DFT results

r²SCAN on r²SCAN+rVV10 geometries predicts that intact adsorbed acetylacetone (enol) on clean amorphous Al2O3 surface (coverage 0.90 per nm²) (remark: one small patch, and a learned potential made the glass; at best metastable, as a reacted form is lower) has a change in the vacuum energy level from the adsorbate-free to the adsorbate-covered surface of -0.88 eV.
PBEsol ΔSCF on r²SCAN+rVV10 geometries predicts that a surface Zr atom (bonded to 6 O, and to O of the adsorbate; 1.3 Å below the adsorbate-free surface's top heavy atom) beside intact adsorbed SiMe3(OEt) on (-111)-oriented monoclinic ZrO2 after surface hydroxylation (4.5 × 10¹⁴ OH/cm² in bridging sites) (coverage 0.75 per nm²) (remark: its lab check passed, but had no case like this; its calibration, in a metal, may not carry over; a bond of the surface opens; less sure for a transition metal in a compound) has a Zr 3d5/2 binding energy (referenced to the vacuum level of the adsorbate-free surface, calibrated to one measured line) of 186.17 eV.
PBEsol ΔSCF on r²SCAN+rVV10 geometries predicts that an O atom (in MoO2; bonded to Mo, and to Ge of the surface) of the adsorbed product of the step MoO2Cl* → MoO2* + Cl* (earlier: MoO2Cl2 dissociates at its bond to Cl) on clean Ge(100)-p(2×2) with buckled dimers (coverage 0.78 per nm²) (remark: not checked against measurements; the product may have lower forms) has an O 1s core-level shift (CLS) from the line of O bound to Mo in gas-phase MoO2Cl2 of -3.58 eV.
DFT-HSE06 gives the complex formed by substitutional gold and substitutional sulfur in diamond cubic Si (space group Fd-3m) (net spin 2 μB at charge +1 and 1 μB at charge 0) (remark: the spin is unsure; such values missed their lab check) a Franck–Condon energy EFC in final charge state +1, from the ground-state geometry of initial charge state 0 of 0.17 eV, a dimensionless Huang–Rhys coupling constant S for the defect relaxing in charge state +1 from its charge 0 geometry of 11, an accepting-mode phonon energy ħΩ for charge state +1, along the +1/0 configuration coordinate of 16 meV, a Franck–Condon energy EFC in final charge state 0, from the ground-state geometry of initial charge state +1 of 0.15 eV, a dimensionless Huang–Rhys coupling constant S for the defect relaxing in charge state 0 from its charge +1 geometry of 10 and an accepting-mode phonon energy ħΩ for charge state 0, along the +1/0 configuration coordinate of 14 meV.
r²SCAN+rVV10 predicts that the reaction NH3(g) → N(surface) + 3/2 H2(g) on initially bare Ir(100), after adsorbing 6.8 N per nm² (1.18 nm² cell) (remark: this method missed its lab check) has an average reaction energy from zero to this coverage of 0.73 eV.
DD-PBE0 on HSE06 geometries predicts that a gold substitutional on germanium in argutite (GeO2) (charge 0, spin 1/2, about C2h symmetry, nucleus: O with 3 Ge at 1.87 to 1.90 Å, 4.47 Å from the atom with the most spin, mean of 4 alike) has an isotropic hyperfine interaction with the oxygen-17 nucleus of -2.73 MHz, a ¹⁷O anisotropic hfi parameter (A∥ − a)/2 of -1.58 MHz, an oxygen-17 quadrupole coupling constant (QCC) of 8.05 MHz and a spin density integrated over the atom's Voronoi cell of 0.008 electrons.
RPBE//rev-vdW-DF2 predicts that MoO2 adsorbed on Mo(321) (1.11 nm² cell) (remark: not checked against measurements) has an adsorption energy per adsorbate averaged over the adlayer, 0.9 per square nanometre, negative if bound of -6.19 eV, an adsorption energy per adsorbate averaged over the adlayer, 2.7 per square nanometre, negative if bound of -6.36 eV, an adsorption energy per adsorbate averaged over the adlayer, 3.6 per square nanometre, negative if bound of -6.22 eV, an adsorption energy per adsorbate averaged over the adlayer, 4.5 per square nanometre, negative if bound of -6.02 eV, an adsorption energy per adsorbate averaged over the adlayer, 5.4 per square nanometre, negative if bound of -5.85 eV and an adsorption energy per adsorbate averaged over the adlayer, 8.1 per square nanometre, negative if bound of -5.09 eV.
rev-vdW-DF2//r²SCAN+rVV10 predicts that the reaction Sn-O-H* + TiCl4 → Sn-O-TiCl3* + HCl (next cycle's ligand exchange; following O-H* + SnCl4 → O-SnCl3* + HCl and then O-SnCl3* + H2O → O-SnCl2(OH)* + HCl and then O-SnCl2(OH)* + H2O → O-SnCl(OH)2* + HCl and then O-SnCl(OH)2* + H2O → O-Sn(OH)3* + HCl; the grafted Sn is bonded to one O and one OH of the surface) on α-cristobalite SiO2(101) with 4.9 single silanols per nm² (1.63 nm² cell) (remark: not checked against measurements; the starting surface has a lower form) has an initial-state adsorption energy ΔE_ads (negative if energetically favourable) of -0.99 eV, an overall reaction energy ΔE (isolated reactants → isolated products) of -0.16 eV, an E_rxn at the preferred site among those considered (non-interacting reactants to non-interacting products) of -0.35 eV, an energy of the adsorbed products relative to the separated reactants, prior to desorption of -0.60 eV and a volatile by-product desorption energy of 0.43 eV.
harmonic transition-state theory on optB88-vdW//rev-vdW-DF2 gives scission of surface-bound RuH2(PF3) into surface-bound RuH2 and PF3 on the Al/Ru termination of RuAl(110) (remark: the same calculation in rev-vdW-DF2 missed its lab check on barriers; a ligand is bound by another atom than usual; the saddle has no imaginary mode on a rigid slab) a log10 of the forward rate constant in s⁻¹ at 200 °C of 11.9, a log10 of the forward rate constant in s⁻¹ at 300 °C of 12.1 and a log10 of the forward rate constant in s⁻¹ at 400 °C of 12.2.
ωB97M-V/SMD//B3LYP-D4 with 12 explicit outer waters predicts that [Co(NO3)(OH)(H2O)4]+ (solvent: water) (octahedral, singlet, ligand bound by 1 O; ligand, in any protonation state: nitrate) has a net IAO charge on the outer-sphere waters of 0.38 e.
TASK gives Zr on Si's site near the interface of Hf0.5Zr0.5O2/SiO2 on Si(001) (0.8 Å into the amorphous SiO2 from interface 3, the second interface of SiO2 with Hf0.5Zr0.5O2, at a site bonded to 4 O) (remark: one site in one model; shallow levels aren't counted) a charge state of lowest formation energy over the whole Si band gap of 0.00 e.
rev-vdW-DF2 gives Rh(100) with adsorbed cyclo-C(O)CCH2CHCHCHCHCH (remark: this method missed its lab check) a formation energy w.r.t. H2O(g) + CH4(g) + H2(g) of 7.33 eV.
ωB97M-V with measured sublimation enthalpies predicts that the reaction of Pt(PF3)4 gas with 4 O3 gas to form solid platinum, 4 POF3(g) and 4 O2(g) (remark: this method missed its lab check) has a change in enthalpy on reaction, ΔH, at 298 K of -17.72 eV.
DFT-PBEsol predicts that Pca2₁ ZrO2 with 6.25% Sn on the cation sites ((111) film at +2% biaxial strain, one quasi-random Zr30Sn2O64 cell, uniform polarization reversal with oxygen crossing the cation planes, through Pbcm) (remark: not checked against measurements) has a ferroelectric switching energy barrier of 158.6 meV per formula unit, an energy of the switched state referenced to the as-built state, dopants staying on the same sites of 5.3 meV per formula unit and a Ps = ΔP/2 along the c axis of 73.4 μC/cm2.
B2GP-PLYP-D3(BJ)//ωB97X-D3(BJ) gives the gas-phase dissociative ionization e⁻ + Co(CO)(NO)(PMe3) → Co(CO)(NO)⁺ + PMe3 + 2 e⁻ (remark: not checked against measurements) a reaction threshold energy from thermochemistry at 0 K of 8.97 eV.
PBEsol on HSE06+D3(BJ) geometries gives an O dangling bond (backed by two Hf) (charge -1; 1.2 Å into the amorphous HfO2 from the interface; nearest its centre are O at 0.0 Å, Hf at 2.0 Å and Hf at 2.0 Å) in a stack of non-crystalline HfO2 on top of a single MoS2 monolayer (remark: atoms' shifts narrowly missed their lab check; one small model of the interface) a defect-induced initial-state O 1s core-level shift for one atom 0.0 Å from the defect center of -1.63 eV, an initial-state Hf 4f core-level shift (CLS) in binding energy due to the defect for a single atom at 2.0 Å from its centre (lower in value of 2 inequivalent sites there) of -0.62 eV, a defect-induced initial-state Hf 4f binding-energy shift for one atom 2.0 Å from the defect center (higher-valued of 2 site types at that distance) of -0.49 eV, a defect-induced initial-state O 1s core-level shift for one atom 2.6 Å from the defect center of -0.31 eV, an initial-state O 1s core-level shift (CLS) in binding energy due to the defect for a single atom at 2.7 Å from its centre (lower in value of 2 inequivalent sites there) of -0.30 eV and a defect-induced initial-state O 1s binding-energy shift for one atom 2.7 Å from the defect center (higher-valued of 2 site types at that distance) of -0.16 eV.